Calculated properties

Q: What does DFT-PBEsol give for Eu2Pd4AsP3 (space group Amm2)?
A: The heat of formation is -0.96 eV atom⁻¹.